A Ga atom (bonded to 4 O; 3.65 Å from the defect) at interstitial H (charge -1; as H on metal; nearest metals Zn at 1.7 Å, Zn at 1.8 Å, Ga at 3.0 Å, Ga at 3.0 Å and Zn at 3.2 Å) in amorphous InGaZnO4 was studied in r2SCAN (remark: not checked against measurements; a learned potential made the glass; usually not the lowest form at this charge; without the cell's charged background, about 0.2 eV higher per unit of positive charge; with the core hole its sign may differ), where its initial-state chemical shift of the Ga 1s binding energy from its mean in the defect-free film equals 0.04 eV and its initial-state contribution to the Ga 1s binding energy shift, referenced to the same atom with no defect present equals -0.11 eV.